Computed values

r2SCAN with HSE06 band edges gives antisite Te on the In sublattice (Te_{In}) in triclinic Rb₂In₂Te₆O₁₆ in P-1 (1f position, fractional coordinates 0.5, 0, 0.5, optimal growth conditions for forming this defect) (remark: further charges may be stable) a formation energy with Fermi level in mid gap of 0.85 eV.
r2SCAN+SOC predicts that Fe2Co8Ni in C2/m has a magnetic anisotropy constant of 0.066 MJ/m³, a magnetic anisotropy energy of 0.0045 meV per magnetic atom, a magnetic anisotropy field of 0.082 T, a magnetic hardness parameter of 0.14 and a bound on the energy product of 126 kJ/m³.
r2SCAN+rVV10 with HSE06 band edges gives a lead selenide (111) (Fm-3m)/silicon nitride (10-10) (P31c) heterostructure (remark: this method missed its lab check) a conduction offset (film less substrate) of -4.63 eV.
r2SCAN gives Y3NiIr2Al3 in P-62m a field gradient Vzz (Ir) of 27.0 ×10²¹ V/m², a field gradient's asymmetry (Ir) of 0.00, a quadrupole coupling size (Ir) of 532 MHz and a highest NQR line (Ir) of 266 MHz.